Computed values

Compound	Case	Method	Result
second transition state in the aqueous cleavage of the Si-N bond of Si(OH)3-NHSiH3 (a cluster model of silicon nitride) by water (helped by acetic acid)	3 further explicit waters, etchant at 1 mol/L, associative path; at this point: H transfer	B3LYP-D4/C-PCM	Si-N distance (bond to the leaving group) 2.004 Å; magnitude of the imaginary frequency 716 cm-1
gaseous BCl(NH2)	name: amidochloroboron	ωB97M-V//ωB97X-D3(BJ)	change in the cation's energy on relaxing from the neutral's geometry -1.52 eV; change in the anion's energy on relaxing from the neutral's geometry -0.42 eV